Calculated properties

Pb4FeRuTa2O12 (I4/mmm) by PBEsol → energy of formation -1.8 eV per atom
S2 V1 (No. 164), 2D sheet, 1 ML by PBE (remark: doubtful: it includes the strain energy of another functional's geometry) → energy of formation -0.9 eV per atom
Cu3 Sn1 (No. 194) by WC (remark: doubtful: it includes the strain energy of another functional's geometry) → energy of formation 0.0 eV per atom [measured: Cu3 Sn1 (ε): formation enthalpy = -31 kJ/mol (298 K)]
Al2 As6 Ga3 Sc1 (No. 157) by r2SCAN → energy of formation -0.6 eV per atom